* non-crystalline SiO$_{2}$ with 4.1 surface OH groups per square nanometer, reaction O-H* + AlMe2(OiPr) → O-AlMe2* + iPrOH (AlMe2(OiPr) = isopropoxodimethylaluminium) at a full inhibitor layer of acetic acid (bound by AcOH + OH* → C2H3O2* + H2O; 3.4 per nm²), at a gas pressure of 10 Pa, in a 1.45 nm² simulation cell: transition-state theory on ωB97M-V//r2SCAN+rVV10 (remark: not checked against measurements; one patch of a glass that a learned potential made; the slab has a lower form; with estimated vibrations) Arrhenius activation energy of the reaction from the adsorbed state at 250 °C 0.87 eV, log10 of the rate constant from the adsorbed state in s⁻¹ at 250 °C 4.6, log10 of the rate constant of the reverse reaction in s⁻¹ at 250 °C 5.4, k$_{B}$ T² d ln k$_{des}$/dT for the gaseous product at 250 °C 0.47 eV, log10 of the desorption rate constant of the gaseous product in s⁻¹ at 250 °C 12.5, log10 of the reactive sticking coefficient at 250 °C -2.7